Formula, Symmetry, System, Theory, P–neighbour distance averaged over the 6 closest atoms [Å]
Sc6AsPS4, "Pmmm, orthorhombic", 1/1 superlattice, DFT-r2SCAN, 2.607